Simulation summary

a single Cl dopant replacing a host atom 2.2 Å under the Ir(111) surface was studied in rev-vdW-DF2 (remark: this method missed its lab check on pure metals), where its energy to replace one iridium atom with chlorine, referred to gaseous HCl less half a molecule of H2 and to solid iridium equals 4.47 eV and its seg. energy (ref. like site at depth 4.4 Å, negative favors this site) equals -0.36 eV.

substitutional Cl at a lattice site 3.9 Å below the stepped Ru(10-15) surface was studied in r2SCAN+rVV10 on rescaled rev-vdW-DF2 geometries (remark: the same calculation in rev-vdW-DF2 missed its lab check on pure metals), where its energy to replace one ruthenium atom with chlorine, referred to gaseous HCl less half a molecule of H2 and to solid ruthenium equals 4.46 eV.

the Al-terminated RuAl(100) surface with one Al atom at 2.8 Å depth replaced by In was studied in RPBE on rescaled rev-vdW-DF2 geometries (remark: the same calculation in rev-vdW-DF2 missed its lab check on pure metals), where its In-on-Al defect formation energy E_f (chemical potentials: gas-phase InH3 − 3/2 H2 for In, elemental solid for Al) equals 0.34 eV and its seg. energy (ref. like site at depth 5.8 Å, negative favors this site) equals -0.10 eV.

P substituting for one Rh atom in the first layer of the Rh(100) surface was studied in rev-vdW-DF2 (remark: this method missed its lab check on pure metals), where its P-on-Rh defect formation energy E_f (chemical potentials: gas-phase PH3 − 3/2 H2 for P, elemental solid for Rh) equals -1.88 eV and its seg. energy (ref. like site at depth 3.7 Å, negative favors this site) equals -1.51 eV.

Within rev-vdW-DF2, C in place of one Si atom 5.0 Å below the Si/Ti-terminated TiSi(210) surface (axes b < c < a) (remark: this method missed its lab check on pure metals) is found to have a substitution energy E_subst with CH4 gas minus 2 H2 as the C source and solid Si as the Si sink of 2.81 eV.

Within BEEF-vdW on rescaled rev-vdW-DF2 geometries, substitutional Al on one Si site 2.5 Å below the Si-terminated (112) surface of tetragonal WSi2 (remark: the same calculation in rev-vdW-DF2 missed its lab check on pure metals) is found to have a formation energy of substitutional Al on the Si site (referenced to the elemental solids) of 0.19 eV and a seg. energy (ref. like site at depth 4.4 Å, negative favors this site) of 0.01 eV.

Within BEEF-vdW on rescaled rev-vdW-DF2 geometries, substitutional W at the Si site 2.5 Å below the Ni/Si-terminated NiSi(111) surface (axis convention b < a < c) (remark: the same calculation in rev-vdW-DF2 missed its lab check on pure metals; a whole plane shifted sideways, so it may depend on the slab's size) is found to have a formation energy of substitutional W on the Si site (referenced to the elemental solids) of 2.27 eV and a seg. energy (ref. like site at depth 4.9 Å, negative favors this site) of -0.56 eV.

Within rev-vdW-DF2, Ni substituting for one Al atom at a depth of 2.1 Å in Al/Co-terminated CoAl(110) (remark: this method missed its lab check on pure metals; magnetic, but relaxed without spin) is found to have a formation energy of substitutional Ni with respect to elemental solid Al and ferromagnetic bulk Ni of 1.67 eV and a seg. energy (ref. like site at depth 4.1 Å, negative favors this site) of -0.11 eV.

Within rev-vdW-DF2, the Si-terminated PtSi(011) surface with one Si atom at 3.1 Å depth replaced by Ag (axis convention b < a < c) (remark: this method missed its lab check on pure metals) is found to have a formation energy of substitutional Ag on the Si site (referenced to the elemental solids) of 1.35 eV and a seg. energy (ref. like site at depth 5.1 Å, negative favors this site) of 0.17 eV.

Within r2SCAN+rVV10 on rescaled rev-vdW-DF2 geometries, Ge in place of one N atom in the top plane of the N-terminated ε-TaN(10-11) surface (Ge relaxes off the site) (remark: the same calculation in rev-vdW-DF2 missed its lab check on pure metals; metastable, as the impurity lies lower away from the site) is found to have a substitution energy (Ge taken from solid Ge, N returned to gaseous NH3 minus 3/2 H2) of 1.52 eV and a seg. energy (ref. like site at depth 4.8 Å, negative favors this site) of -5.03 eV.

the B_Al defect 4.7 Å below the Al(111) surface (B shifts off the site during geometry optimization) was studied in r2SCAN+rVV10 on rescaled rev-vdW-DF2 geometries (remark: the same calculation in rev-vdW-DF2 missed its lab check on pure metals), where its B-on-Al defect formation energy E_f (chemical potentials: gas-phase BH3 − 3/2 H2 for B, elemental solid for Al) equals 1.04 eV.

Within RPBE on rescaled rev-vdW-DF2 geometries, the Hf_Cu defect 3.6 Å below the Cu(100) surface (remark: the same calculation in rev-vdW-DF2 missed its lab check on pure metals) is found to have a formation energy of substitutional Hf on the Cu site (referenced to the elemental solids) of 0.23 eV and a seg. energy (ref. like site at depth 5.4 Å, negative favors this site) of 0.08 eV.

Within r2SCAN+rVV10 on rescaled rev-vdW-DF2 geometries, Ni substituting for one Ti atom at a depth of 1.3 Å in Al-terminated Al3Ti(110) (remark: the same calculation in rev-vdW-DF2 missed its lab check on pure metals) is found to have a formation energy of substitutional Ni with respect to elemental solid Ti and ferromagnetic bulk Ni of 1.34 eV and a seg. energy (ref. like site at depth 4.0 Å, negative favors this site) of 0.29 eV.

Within r2SCAN+rVV10 on rescaled rev-vdW-DF2 geometries, one I atom filling a single Ti vacancy 4.7 Å beneath the Si-terminated (111) facet of TiSi2 (C54) (unit cell with a < b < c) (remark: the same calculation in rev-vdW-DF2 missed its lab check on pure metals; the clean surface is partly reconstructed) is found to have an energy to replace one titanium atom with iodine, referred to gaseous HI less half a molecule of H2 and to solid titanium of 7.18 eV.

bromine replacing one aluminum atom in the outermost layer of the (111) surface of Al3Sc terminated by aluminum and scandium (Br shifts off the site during geometry optimization) was studied in RPBE on rescaled rev-vdW-DF2 geometries (remark: the same calculation in rev-vdW-DF2 missed its lab check on pure metals; metastable, as the impurity lies lower away from the site), where its energy to replace one aluminum atom with bromine, referred to gaseous HBr less half a molecule of H2 and to solid aluminum equals -0.24 eV and its seg. energy (ref. like site at depth 4.9 Å, negative favors this site) equals -2.44 eV.

substitutional S on one Si site 4.4 Å below the Si-terminated (112) surface of tetragonal MoSi2 was studied in r2SCAN+rVV10 on rescaled rev-vdW-DF2 geometries (remark: the same calculation in rev-vdW-DF2 missed its lab check on pure metals), where its E_f(S_Si) referenced to H2S(g) − H2(g) and solid Si equals 1.08 eV.

substitutional As at the Rh site 4.3 Å below the Al/Rh-terminated RhAl(110) surface was studied in rev-vdW-DF2 (remark: this method missed its lab check on pure metals), where its As-on-Rh defect formation energy E_f (chemical potentials: gas-phase AsH3 − 3/2 H2 for As, elemental solid for Rh) equals 3.01 eV.

the Mo_W defect 4.4 Å below the W(110) surface was studied in BEEF-vdW on rescaled rev-vdW-DF2 geometries (remark: the same calculation in rev-vdW-DF2 missed its lab check on pure metals), where its formation energy of substitutional Mo on the W site (referenced to the elemental solids) equals -0.03 eV.

the Si-terminated CoSi2(111) surface with one Si atom at 1.5 Å depth replaced by Ga was studied in rev-vdW-DF2 (remark: this method missed its lab check on pure metals; the thin clean slab is slightly more stable with its upper planes slid), where its Ga-on-Si defect formation energy E_f (chemical potentials: gas-phase GaH3 − 3/2 H2 for Ga, elemental solid for Si) equals -0.79 eV and its seg. energy (ref. like site at depth 6.1 Å, negative favors this site) equals 0.06 eV.

Ag-for-Ti substitution in amorphous Ti42Si8N50 (average over sites) was studied in DFT-r2SCAN (remark: not checked against measurements; a learned potential made the glass), where its site-substitution energy against elemental bulk Ag and Ti equals 3.70 eV.

Rh on Zr's site in amorphous Ni50Zr50 (mean over sites) was studied in DFT-r2SCAN (remark: not checked against measurements; a learned potential made the glass; only 2 sites gave a value), where its site-substitution energy against elemental bulk Rh and Zr equals -0.60 eV.

Within BEEF-vdW on rescaled rev-vdW-DF2 geometries, the Ru_Mo defect 2.1 Å below the Mo(110) surface (remark: the same calculation in rev-vdW-DF2 missed its lab check on pure metals) is found to have a formation energy of substitutional Ru on the Mo site (referenced to the elemental solids) of 0.62 eV and a seg. energy (ref. like site at depth 4.4 Å, negative favors this site) of 0.04 eV.

Within RPBE on rescaled rev-vdW-DF2 geometries, antimony substituted for one titanium atom lying 1.3 Å beneath the aluminum-terminated (110) surface of gamma TiAl (Miller indices refer to the four-atom cell) (remark: the same calculation in rev-vdW-DF2 missed its lab check on pure metals) is found to have a Sb-on-Ti defect formation energy E_f (chemical potentials: gas-phase SbH3 − 3/2 H2 for Sb, elemental solid for Ti) of -0.94 eV and a seg. energy (ref. like site at depth 4.2 Å, negative favors this site) of -0.96 eV.

Within r2SCAN+rVV10 on rescaled rev-vdW-DF2 geometries, Ru substituting for one Zr atom at a depth of 4.3 Å in Si-terminated ZrSi2(021) (axes c < a < b) (remark: the same calculation in rev-vdW-DF2 missed its lab check on pure metals) is found to have a formation energy of substitutional Ru on the Zr site (referenced to the elemental solids) of 2.94 eV and a seg. energy (ref. like site at depth 4.6 Å, negative favors this site) of 0.08 eV.